DFT results

- copper niobium oxide CuNbO3 in R-3c, No. 167, (11-20)-oriented surface, 10.3 Å film: PBEsol ionization energy 5.63 eV